DFT results

r²SCAN+U predicts that Cr3BO6 (space group Pnma, no. 62) has a density ρ of 4.74 g/cm^3 and a formation energy ΔEcp relative to the most competing phases of 21 meV atom⁻¹.

r²SCAN+rVV10 gives NaPrSnSe3 (space group Imm2, no. 44) a density ρ of 5.26 g/cm^3 and a formation energy ΔEcp relative to the most competing phases of 32 meV atom⁻¹.

DFT (PBEsol) gives Li2Ir (space group P6/mmm, no. 191) a density ρ of 8.78 g/cm^3, a formation energy ΔEcp relative to the most competing phases of 50 meV atom⁻¹ and a N(EF) of 0.21 per eV per atom.

r²SCAN+rVV10 gives BiSb2As (space group Pmn21, no. 31) a density ρ of 7.50 g/cm^3, a cohesion energy of 2.80 eV per atom and a N(EF) of 0.049 per eV per atom.